non-crystalline Ta2O5 carrying 4.7 OH per nm² of surface, Zr atom (in C9H24N3Zr; bonded to 3 N, and to 2 O of the surface) of the adsorbed product of the step O-H* + Zr(NEtMe)4 → O-Zr(NEtMe)3* + HNEtMe, adsorbed at an areal density of 0.79/nm² by PBEsol ΔSCF on r2SCAN+rVV10 geometries (remark: its lab check passed, but had no case like this; one small patch, and a learned potential made the glass; the surface is metastable, as it has a lower form; its calibration, in a metal, may not carry over; the product may have lower forms; less sure for a transition metal in a compound) => core-level Zr 3d5/2 binding energy (from the vacuum level of the adsorbate-free surface, calibrated to one measured line) 184.99 eV
hydroxylated monoclinic ZrO2(001) surface (7.5 bridging OH/nm²), surface Zr atom (bonded to 6 O, and to N of the adsorbate; 1.0 Å below the adsorbate-free surface's top heavy atom) beside the adsorbed product of the step O-H* + O-Hf(C5H5)(NMe2)2* → (O)2Hf(C5H5)(NMe2)* + HNMe2 (earlier: HfCp(NMe2)3 binds at O-H and loses NMe2 as HNMe2), adsorbed at an areal density of 0.93/nm² by HSE06 ΔSCF on r2SCAN+rVV10 geometries (remark: its lab check passed, but had no case like this; its calibration, in a metal, may not carry over; the product may have lower forms; less sure for a transition metal in a compound) => core-level Zr 3d5/2 binding energy (from the vacuum level of the adsorbate-free surface, calibrated to one measured line) 186.59 eV
fluorinated wurtzite ZnO(10-10) with 11.9 F per nm², Zr atom (in Cl3Zr; bonded to 3 Cl, and to 2 F and O of the surface) of reacted ZrCl4 (split into Cl3F2Zr (with F2 from the slab, on O and Zn) and Cl (on Zn)), adsorbed at an areal density of 0.75/nm² by r2SCAN ΔSCF on r2SCAN+rVV10 geometries (remark: its lab check passed, but had no case like this; the surface is metastable, as it has a lower form; its calibration, in a metal, may not carry over; other products may be lower; less sure, as electrons probably drifted into a level that the hole pulls down; less sure for a transition metal in a compound) => core-level Zr 3d5/2 binding energy (from the vacuum level of the adsorbate-free surface, calibrated to one measured line) 189.48 eV